First-principles data

Crystal & System & Theory & Remark & ¹⁷O quadrupolar coupling constant C_Q [MHz] & η (EFG) \\
\hline
amorphous InGaZnO$_4$ generated with a cooling rate of 3 K/ps & O atom (bonded to 1 In, 1 Ga and 1 Zn; 3.66 Å from the defect) at an O vacancy holding one H (charge +1; as H on metal; the missing O was bonded to 2 In, 1 Ga and 1 Zn; nearest metals Ga at 1.6 Å, Zn at 2.0 Å, In at 2.2 Å, In at 2.6 Å and Zn at 3.3 Å) & r²SCAN & such values missed their lab check; a learned potential made the glass; the sign means little, as η is near 1 & 3.55 & 0.92 \\